In$_{4}$Ga$_{4}$As$_{3}$Sb$_{5}$ (Pmm2, #25), Se$_{\mathrm{Sb}}$ (site 2 of 5), 1 in every 10 substituted
functional: PET-OMat-S (machine-learned potential)
substitution energy: -0.49 eV

4Hc-tantalum diselenide, Ag$_{\mathrm{Ta}}$ (site 1 of 2), 1 in every 12 substituted
functional: rVV10
substitution energy: 3.15 eV

WVS2Se2 (P1), As substituting for S (site 4 of 4), 1 in 8
functional: rev-vdW-DF2
remark: doubtful: it includes the strain energy of another functional's geometry
substitution energy: 1.99 eV

Ti3GaC (R-3m), Al substituting for Ga, 1 in 7
functional: r2SCAN+SOC
remark: doubtful: it includes the strain energy of another functional's geometry
substitution energy: 0.19 eV